TiAsSe4 (space group P2/m)
functional: r2SCAN+D3(BJ)
mean density of states in a window of roughly ±0.2 eV centred on EF: 0.424 states/eV per atom

W4Pd (space group Fmmm)
functional: LDA
mean density of states in a window of roughly ±0.2 eV centred on EF: 0.577 states/eV per atom

In3GaAs3P (space group P4/mmm)
functional: HSE06
mean density of states in a window of roughly ±0.2 eV centred on EF: 0.440 states/eV per atom

Pt5GeP (space group P4/mmm), on the lattice of Pt5SnP
functional: GAM
mean density of states in a window of roughly ±0.2 eV centred on EF: 0.440 states/eV per atom

Ge6Si3C (space group R3m), +2.4% biaxial strain in the (0001) plane
functional: LAK
mean density of states in a window of roughly ±0.2 eV centred on EF: 0.056 states/eV per atom

Sc3As2Se (space group P-3m1)
functional: LDA
mean density of states in a window of roughly ±0.2 eV centred on EF: 0.283 states/eV per atom

InGaSe2Te (space group Cm)
functional: v2-sregTM
mean density of states in a window of roughly ±0.2 eV centred on EF: 0.104 states/eV per atom

tetragonal Mo2N
functional: r2SCAN+rVV10
mean density of states in a window of roughly ±0.2 eV centred on EF: 0.650 states/eV per atom

MgPd4Pt4 (space group I4/mmm)
functional: r²SCAN
mean density of states in a window of roughly ±0.2 eV centred on EF: 1.100 states/eV per atom

K2NbCl2Br4 (space group C2/m)
functional: MS-B86bl
mean density of states in a window of roughly ±0.2 eV centred on EF: 1.056 states/eV per atom

rock salt ScSe (space group Fm-3m), -1.5% biaxial strain in the (111) plane
functional: HSE06
mean density of states in a window of roughly ±0.2 eV centred on EF: 0.456 states/eV per atom
average Fermi velocity: 8.694 10⁵ m/s
strain energy: 3.256 meV atom⁻¹
average of the two in-plane principal stresses (tension taken as positive): -1.795 GPa

Pd2CuIn (space group P4/mmm), +1% biaxial strain in the (110) plane
functional: WC
mean density of states in a window of roughly ±0.2 eV centred on EF: 0.218 states/eV per atom

Ba2CoAl (space group R3m)
functional: LDA
mean density of states in a window of roughly ±0.2 eV centred on EF: 1.019 states/eV per atom
average Fermi velocity: 2.175 10⁵ m/s

B19 TiPt
functional: OFR2
mean density of states in a window of roughly ±0.2 eV centred on EF: 0.945 states/eV per atom
average Fermi velocity: 3.388 10⁵ m/s

eta-AuSn4 (space group Ccce), +3% uniaxial strain along [010], other dimensions held
functional: LDA
mean density of states in a window of roughly ±0.2 eV centred on EF: 0.441 states/eV per atom

Y6Sc2CN (space group P4/mmm)
functional: PBEsol
mean density of states in a window of roughly ±0.2 eV centred on EF: 1.428 states/eV per atom

PdNi4Ag (space group F-43m), on the lattice of PdCu4Ag
functional: PBEsol
mean density of states in a window of roughly ±0.2 eV centred on EF: 1.694 states/eV per atom
largest local magnetic moment (spin contribution): 0.007 Bohr magnetons

Mo4GaGeC2 (space group P-6m2), -4.5% uniaxial strain along [0001]
functional: revTPSS
mean density of states in a window of roughly ±0.2 eV centred on EF: 0.522 states/eV per atom

B19 TiPd, +1% uniaxial strain along [001]
functional: WC
mean density of states in a window of roughly ±0.2 eV centred on EF: 1.151 states/eV per atom
average Fermi velocity: 2.969 10⁵ m/s

MgHf2Pt4Zn (space group R-3m), +1.2% uniaxial strain along [0001]
functional: rev-vdW-DF2
mean density of states in a window of roughly ±0.2 eV centred on EF: 0.500 states/eV per atom

TiSe (space group Pnma)
functional: LDA
mean density of states in a window of roughly ±0.2 eV centred on EF: 0.590 states/eV per atom

MoAu2 (space group Cmcm)
functional: r²SCAN
mean density of states in a window of roughly ±0.2 eV centred on EF: 0.819 states/eV per atom

Y2Mn3FeSi4 (space group P-4m2), +3% shear strain between [001] and [110]
functional: r²SCAN
mean density of states in a window of roughly ±0.2 eV centred on EF: 0.526 states/eV per atom
DOS spin polarization near EF: -29.78 %
largest local magnetic moment (spin contribution): 2.466 Bohr magnetons

IrRu5 (space group Cmmm), at 9 GPa
functional: PBEsol
mean density of states in a window of roughly ±0.2 eV centred on EF: 0.936 states/eV per atom